DFT results

4H-silicon carbide, oxygen–oxygen defect pair (Oᵢ–Oᵢ), 4H polytype, charge 0, Cs symmetry, atom: the defect's O with the shorter distance to its nearest C, with 1 C and 1 Si as neighbours by r2SCAN → highest local vibrational mode (LVM) frequency with only this atom allowed to move 846 cm-1, ν̃_E (intermediate-stiffness axis, all other atoms fixed) 698 cm-1, lowest principal Einstein frequency of the atom with the rest of the lattice held fixed 455 cm-1
β-silicon nitride, hydrogen–phosphorus defect pair (Hᵢ–P_Si), charge 0, Cs symmetry, atom: the defect's H, with 1 N as neighbours by r2SCAN → highest local vibrational mode (LVM) frequency with only this atom allowed to move 3533 cm-1, ν̃_E (intermediate-stiffness axis, all other atoms fixed) 1026 cm-1, lowest principal Einstein frequency of the atom with the rest of the lattice held fixed 367 cm-1